Computed values

r²SCAN+rVV10 gives LaB9 (P-3m1, trigonal) a magnetic moment of 0.00 μB/atom. r²SCAN+rVV10 gives Co3TlS5 (C2/m, monoclinic) a magnetic moment of 0.00 μB/atom. r²SCAN predicts that TiHf6ScN10 (C2/m, monoclinic) has a magnetic moment of 0.00 μB/atom. r²SCAN predicts that Mo3Na2S4 (P-1, triclinic) has a magnetic moment of 0.00 μB/atom. r²SCAN gives Ta14Te7Se19 (R3, rhombohedral) a magnetic moment of 0.00 μB/atom. r²SCANh gives Sn3Be19Ge20P38 (P2, monoclinic) a magnetic moment of 0.00 μB/atom. r²SCAN predicts that Pb3Zr8C7 (R-3m, rhombohedral) has a magnetic moment of 0.00 μB/atom. r²SCAN gives BeZnSi2N4 (P21, monoclinic) a magnetic moment of 0.00 μB/atom. r²SCAN+rVV10 gives SnGeTe2 (P21/m, monoclinic) a magnetic moment of 0.00 μB/atom. HSE gives Al2Sr3Ge3O12 (Ia-3d, cubic) a magnetic moment of 0.00 μB/atom. r²SCAN+U predicts that FeGa7BAs9O36 (C2, monoclinic) (remark: the magnetic order is undecided) has a magnetic moment of 0.09 μB/atom. r²SCAN+rVV10 predicts that HgBe4Ta2Hf10Si8Te4 (Cmmm, orthorhombic) has a magnetic moment of 0.00 μB/atom. r²SCAN+rVV10 gives Cs6WO4TeF2 (F-43m) a magnetic moment of 0.00 μB/atom. r²SCAN gives Hg3Cs2C22 (P-1, triclinic) a magnetic moment of 0.00 μB/atom. r²SCAN0 gives CrY8Sr3F32 (Cm, monoclinic) (remark: the magnetic order is undecided) a magnetic moment of 0.09 μB/atom. r²SCAN predicts that Re2B3 (P-3m1, trigonal) has a magnetic moment of 0.00 μB/atom. r²SCAN gives Rh8Sr3O16 (Pmm2, orthorhombic) (remark: the magnetic order is undecided) a magnetic moment of 0.00 μB/atom. GGA-PBEsol gives Be2Ni3 (R-3m, rhombohedral) a magnetic moment of 0.00 μB/atom. r²SCAN gives Ag2Nd2Ba3O5Te2 (Cmc21, orthorhombic) (remark: 4f moments left out) a magnetic moment of 0.00 μB/atom. r²SCAN gives AlNiSc (Cmcm, orthorhombic) a magnetic moment of 0.00 μB/atom. GGA-PBEsol gives HfGaTe (P4/nmm, tetragonal) a magnetic moment of 0.00 μB/atom. r²SCAN predicts that Ti4C3Cl (P63/mmc, hexagonal) has a magnetic moment of 0.00 μB/atom. GGA-PBEsol predicts that NbSr3LiO6 (R-3c, rhombohedral) has a magnetic moment of 0.00 μB/atom. HSEsol gives Be2B2O5 (P21, monoclinic) a magnetic moment of 0.00 μB/atom. r²SCAN predicts that Sn3HfO8 (Pmmm, orthorhombic) has a magnetic moment of 0.00 μB/atom. rev-vdW-DF2 predicts that ArXe35 (P-6m2, hexagonal) has a magnetic moment of 0.00 μB/atom. HSE predicts that barium aluminum niobate (Fm-3m, cubic) has a magnetic moment of 0.00 μB/atom. r²SCAN gives Sc5As2S (Pnma, orthorhombic) a magnetic moment of 0.00 μB/atom. HSE predicts that Ti3Al3La5O18 (P-1, triclinic) has a magnetic moment of 0.00 μB/atom. r²SCAN gives Cs3Ga13As10 (R-3) a magnetic moment of 0.00 μB/atom. OFR2 gives Bi2PtRh (P-3m1, trigonal) a magnetic moment of 0.00 μB/atom. r²SCAN+rVV10 predicts that Pd3BaO7 (R-3, rhombohedral) has a magnetic moment of 0.00 μB/atom.